Task: estimate the DD-RSH-CAM result for Rh on Zn's site in ZnInGaO4 in R3m.
Answer: minimum Rh–O interatomic distance in charge state +3 1.80 Å, displacement of Rh from the lattice site in charge state +3 0.19 Å, minimum Rh–O interatomic distance in charge state +2 1.88 Å, displacement of Rh from the lattice site in charge state +2 0.23 Å, minimum Rh–O interatomic distance in charge state +1 2.01 Å and displacement of Rh from the lattice site in charge state +1 0.18 Å

Q: What does r²SCAN give for the Rh_Ti defect in tetragonal perovskite barium titanate (remark: the perfect host is probably unstable at 0 K)?
A: The minimum Rh–O interatomic distance in charge state +2 is 1.89 Å, the displacement of Rh from the lattice site in charge state +2 is 0.12 Å, the minimum Rh–O interatomic distance in charge state +1 is 1.89 Å, the displacement of Rh from the lattice site in charge state +1 is 0.13 Å, the minimum Rh–O interatomic distance in charge state 0 is 1.99 Å and the displacement of Rh from the lattice site in charge state 0 is 0.12 Å.